First-principles data

According to r²SCAN, the (110) surface of La2MgNi2 (P4/mbm) (ending in half a plane of Mg over La) has an outer atoms move out from slab middle (Mg) of -0.19 Å.

At the r²SCAN level, the (010) surface of Al2CoY (Cmcm, No. 63) (Y termination above 2 Al) shows an outer atoms move out from slab middle (Y) of -0.24 Å.

At the r²SCAN level, the (010) surface of CuLa4O7 (C2/m, No. 12) (CuLa4O7 termination above CuLa4O7) shows an outer atoms move out from slab middle (La) of -0.09 Å and an outer atoms move out from slab middle (Cu) of -0.24 Å.

According to r²SCAN, the (010) surface of Cu2FeSiS4 (Pmn21) (ending in Cu2S2 over SiS) has an outer atoms move out from slab middle (Cu) of -0.56 Å and an outer atoms move out from slab middle (S) of 0.10 Å.

According to r²SCAN, the (100) surface of Ga2CuAsSe2 (I-4m2, No. 119) (Ga2CuAsSe2 termination above Ga2CuAsSe2) has an outer atoms move out from slab middle (Ga) of -0.50 Å, an outer atoms move out from slab middle (Cu) of -0.55 Å and an outer atoms move out from slab middle (As) of 0.27 Å.

At the r2SCAN+rVV10 level, the (101) surface of Bi2Mn2Ba (I4/mmm, No. 139) (a half-occupied layer of Ba termination above Mn) shows an outer atoms move out from slab middle (Ba) of -0.44 Å.

According to r2SCAN+rVV10, the (0001) surface of TaS2 (R-3m) (ending in S over Ta, S and S) has an outer atoms move out from slab middle (S) of 0.01 Å.

At the r²SCAN level, the (01-12) surface of BaZn3B2O6F2 (P-3, No. 147) (ZnO2F termination above O) shows an outer atoms move out from slab middle (Zn) of -0.23 Å and an outer atoms move out from slab middle (F) of -0.09 Å.

At the r²SCAN level, the (100) surface of SnP2N4 (Cmm2) (ending in half a plane of Sn4N4 over 4 P) shows an outer atoms move out from slab middle (Sn) of 0.50 Å and an outer atoms move out from slab middle (N) of 0.04 Å.

According to r²SCAN, the (110) surface of Ag2GeO3 (Cmc21) (ending in Ag over O) has an outer atoms move out from slab middle (Ag) of -0.53 Å.

According to r2SCAN+rVV10, the (110) surface of Rb2TeSe2 (Cmc21) (ending in Rb over Se and Te) has an outer atoms move out from slab middle (Rb) of -0.04 Å.

At the r²SCAN level, the (100) surface of In4CuPt (P4/mmm, No. 123) (a half-occupied layer of CuIn2 termination above PtIn2) shows an outer atoms move out from slab middle (Cu) of -0.17 Å and an outer atoms move out from slab middle (In) of -0.09 Å.

At the r²SCAN level, the (001) surface of CaRh2B2 (Fddd) (ending in Rh over CaB2) shows an outer atoms move out from slab middle (Rh) of -0.20 Å.

According to r²SCAN, the (010) surface of SnCdCu2Se3S (Cm, No. 8) (a half-occupied layer of Cu2Se2 termination above CdSnSeS) has an outer atoms move out from slab middle (Cu) of -0.71 Å and an outer atoms move out from slab middle (Se) of 0.30 Å.

At the r²SCAN level, the (10-10) surface of Al5C3N (P6_3/mmc, No. 194) (Al3C2 termination above Al4C2N2) shows an outer atoms move out from slab middle (C) of 0.06 Å.

At the r²SCAN level, the (110) surface of Fe2Sr2LiN3 (C2/c, No. 15) (FeN termination above Sr) shows an outer atoms move out from slab middle (N) of -0.28 Å and an outer atoms move out from slab middle (Fe) of -0.25 Å.

According to r²SCAN, the (001) surface of TeO2 (C2) (ending in half a plane of O over O and Te) has an outer atoms move out from slab middle (O) of -1.04 Å.

According to r²SCAN, the (110) surface of Be12Nb (I4/mmm, No. 139) (a half-occupied layer of Be termination above 2 Be and 2 Be) has an outer atoms move out from slab middle (Be) of -0.09 Å.

According to r2SCAN+U, the (110) surface of MoZrScO6 (P4_2nm, No. 102) (O termination above 2 O) has an outer atoms move out from slab middle (O) of 0.09 Å.

According to r2SCAN+rVV10, the (0001) surface of In3TeSe3 (R-3, No. 148) (3 Se termination above 3 In) has an outer atoms move out from slab middle (Se) of 0.00 Å.

At the r²SCAN level, the (001) surface of Li6NaRbSi2O8 (C2/m, No. 12) (Rb termination above 2 O) shows an outer atoms move out from slab middle (Rb) of -0.09 Å.

At the r²SCAN level, the (11-20) surface of Ir3Se8 (R-3) (ending in half a plane of IrSe2 over Se) shows an outer atoms move out from slab middle (Se) of -0.08 Å and an outer atoms move out from slab middle (Ir) of -0.48 Å.

According to r²SCAN, the (110) surface of NbRh3 (Pm-3m) (ending in half a plane of Rh over NbRh) has an outer atoms move out from slab middle (Rh) of -0.14 Å.

According to r2SCAN+rVV10, the (011) surface of La3InTe2 (Immm) (ending in half a plane of La over Te, La and In) has an outer atoms move out from slab middle (La) of -0.36 Å.

According to r2SCAN+rVV10, the (20-1) surface of NbBr4 (C2/m, No. 12) (3 Br termination above Br) has an outer atoms move out from slab middle (Br) of 0.02 Å.

According to r²SCAN, the (10-10) surface of B4 ZnO (ZnO termination above ZnO) has an outer atoms move out from slab middle (Zn) of -0.34 Å and an outer atoms move out from slab middle (O) of -0.02 Å.

According to r²SCAN, the (011) surface of Sc3GeS2 (Immm, No. 71) (a half-occupied layer of Sc termination above S, Sc and Ge) has an outer atoms move out from slab middle (Sc) of -0.35 Å.

According to r²SCAN, the (001) surface of V3Ga2MgO8 (C2/m, No. 12) (a half-occupied layer of Mg termination above Ga) has an outer atoms move out from slab middle (Mg) of -0.10 Å.

According to r²SCAN, the (10-10) surface of GaNbTaC (P6_3mc, No. 186) (Ga (out of TaNbGa) termination above TaNb (out of TaNbGa) and 2 C) has an outer atoms move out from slab middle (Ga) of -0.16 Å.

According to r²SCAN, the (100) surface of MnSi2 (P4/mmm) (ending in half a plane of Si over Mn) has an outer atoms move out from slab middle (Si) of -0.17 Å.

According to r²SCAN, the (10-12) surface of Mo2ScTlO8 (P-3m1, No. 164) (O termination above O) has an outer atoms move out from slab middle (O) of -0.20 Å.

At the r²SCAN level, the (100) surface of GaO (P4_12_12, No. 92) (GaO termination above Ga) shows an outer atoms move out from slab middle (O) of -0.31 Å and an outer atoms move out from slab middle (Ga) of -0.93 Å.